When the vacancy–Sc complex (v(O)–Sc(Hf)) in monoclinic hafnium dioxide [P2_1/c, monoclinic] (3-fold Hf-coordinated O site, mean distance 2.08 Å, total magnetic moment 0 μB for q = +1 and 1 μB for q = 0, metastable configuration for q = 0) is calculated with HSE (remark: the host also self-traps holes; such barriers missed their lab check, and real ones can be far lower), the classical capture barrier from the configuration-coordinate curves (hole capture at charge 0) is 1.86 eV and the Marcus capture barrier (hole capture at charge 0) is 1.57 eV.